DFT results

| compound | symmetry | theory | C_abs/V of a small sphere in water (400–700 nm) [μm²/μm³] | C_abs/V of a small sphere in water (700–1350 nm) [μm²/μm³] |
|---|---|---|---|---|
| orthorhombic AlAg3Ca4 | Pmm2, no. 25 | r²SCAN | 42 | 5.2 |
| tetragonal Al2Ag2Ca | P4/nmm, no. 129 | r²SCAN | 30 | 3.9 |
| hexagonal PdZrMg | P-62m, no. 189 | r²SCAN | 20 | 4.4 |
| tetragonal In3ZnZr12 | P4/mmm, no. 123 | r²SCAN | 15 | 4.3 |